Calculated properties

PBEsol gives RhPd$_{5}$ (P4/mmm) a V/N of 14 Å3/atom.